{"formula": "orthorhombic silicon disulfide", "case": "substitutional Ge impurity at the S site, substitution level 1/24", "xc": "MACE-MPA-0 (machine-learned potential)", "remark": "doubtful: it includes the strain energy of another functional's geometry", "substitution energy [eV]": 2.78}
{"formula": "Al4As3Sb", "sg": "Cm, monoclinic", "case": "substitutional Si impurity at the As site (site 3 of 4), substitution level 1/12", "xc": "r2SCAN+SOC", "remark": "doubtful: it includes the strain energy of another functional's geometry", "substitution energy [eV]": 2.09}
{"formula": "WP2", "sg": "Cmc21", "case": "Ge substituting for W, 1 in 12", "xc": "PET-OMat-S (machine-learned potential)", "substitution energy [eV]": 3.07}
{"formula": "MgCuVO4", "sg": "Cmcm", "case": "S substituting for O (4-fold site), 1 in 16", "xc": "r²SCAN", "substitution energy [eV]": 3.06}
{"formula": "rhodium triphosphide", "sg": "Im-3, cubic", "case": "substitutional Fe impurity at the Rh site, substitution level 1/8", "xc": "r2SCAN+rVV10", "substitution energy [eV]": 1.08}
{"formula": "As4Cd5Rb2", "sg": "Cmcm, orthorhombic", "case": "substitutional In impurity at the Cd site (site 3 of 3), substitution level 1/20", "xc": "r2SCAN+D3(BJ)", "substitution energy [eV]": 0.42}
{"formula": "Ge2SiSn", "sg": "P-4m2, tetragonal", "case": "substitutional C impurity at the Ge site (next to 4 Si), substitution level 1/16", "xc": "PET-OMat-S (machine-learned potential)", "substitution energy [eV]": 1.94}
{"formula": "GeNbTa", "sg": "Pnma, orthorhombic", "case": "substitutional As impurity at the Ge site, substitution level 1/8", "xc": "HSE", "remark": "doubtful: it includes the strain energy of another functional's geometry", "substitution energy [eV]": -0.23}
{"formula": "MoTa2Zn", "sg": "P4/mmm, tetragonal", "case": "substitutional In impurity at the Zn site, substitution level 1/8", "xc": "MACE-MPA-0 (machine-learned potential)", "substitution energy [eV]": 0.62}
{"formula": "Ruddlesden-Popper F7K3Zn2", "case": "substitutional Rb impurity at the K site (12-fold site), substitution level 1/6", "xc": "OFR2", "remark": "doubtful: it includes the strain energy of another functional's geometry", "substitution energy [eV]": 0.06}
{"formula": "Ge5Si2", "sg": "Cm, monoclinic", "case": "substitutional P impurity at the Si site (site 3 of 4), substitution level 1/12", "xc": "HSE", "remark": "doubtful: it includes the strain energy of another functional's geometry", "substitution energy [eV]": 0.74}
{"formula": "V5S8", "sg": "C2/m", "case": "Ta substituting for V (site 2 of 3), 1 in 10", "xc": "vdW-DF2", "remark": "doubtful: it includes the strain energy of another functional's geometry", "substitution energy [eV]": -0.70}
{"formula": "F6MnSr", "sg": "R-3m, rhombohedral", "case": "substitutional Cl impurity at the F site, substitution level 1/24", "xc": "GGA-PBEsol", "substitution energy [eV]": 2.58}
{"formula": "MgCu2SiS4", "sg": "Pmn21", "case": "Pd substituting for Si, 1 in 4", "xc": "TM", "remark": "doubtful: it includes the strain energy of another functional's geometry", "substitution energy [eV]": 2.91}
{"formula": "NbS8Sn3", "sg": "P3m1, trigonal", "case": "substitutional I impurity at the S site (site 3 of 8), substitution level 1/24", "xc": "PET-MAD-S 1.6 (machine-learned potential)", "remark": "doubtful: it includes the strain energy of another functional's geometry", "substitution energy [eV]": 0.44}
{"formula": "Ca4O5Sr", "sg": "C2/m, monoclinic", "case": "substitutional P impurity at the O site (next to 4 Ca and 2 Sr), substitution level 1/15", "xc": "SCAN+rVV10", "remark": "doubtful: it includes the strain energy of another functional's geometry", "substitution energy [eV]": 7.48}
{"formula": "Al4IrSi2Y", "sg": "P4/mmm, tetragonal", "case": "substitutional Ni impurity at the Ir site, substitution level 1/4", "xc": "HSE", "remark": "doubtful: it includes the strain energy of another functional's geometry", "substitution energy [eV]": 1.55}
{"formula": "AsGa2Sb", "sg": "Pmn21, orthorhombic", "case": "substitutional Zn impurity at the Ga site (site 3 of 4), substitution level 1/16", "xc": "GGA-PBEsol", "substitution energy [eV]": 0.46}
{"formula": "AuLa2Rh3Sb4", "sg": "C222, orthorhombic", "case": "substitutional Zr impurity at the La site, substitution level 1/6", "xc": "PET-OMAD-S (machine-learned potential)", "substitution energy [eV]": 2.35}
{"formula": "B3Si", "sg": "Imma", "case": "Ni substituting for Si (site 1 of 2), 1 in 8", "xc": "r²SCAN", "substitution energy [eV]": 2.02}
{"formula": "Ir2Ni8Zn", "sg": "C2/m, monoclinic", "case": "substitutional Ag impurity at the Ir site, substitution level 1/6", "xc": "PET-OMat-S (machine-learned potential)", "substitution energy [eV]": 1.07}
{"formula": "MgLa2N2", "sg": "I4/mmm", "case": "Cd substituting for Mg, 1 in 5", "xc": "GGA-PBEsol", "substitution energy [eV]": 0.29}
{"formula": "Ba2Mg3In4Al", "sg": "P-4m2", "case": "Cd substituting for In (site 3 of 3), 1 in 16", "xc": "PET-MAD-S 1.6 (machine-learned potential)", "substitution energy [eV]": 0.49}
{"formula": "AgLuTe2", "sg": "P-3m1, trigonal", "case": "substitutional Se impurity at the Te site, substitution level 1/18", "xc": "r2SCAN+D3(BJ)-ATM", "substitution energy [eV]": -0.65}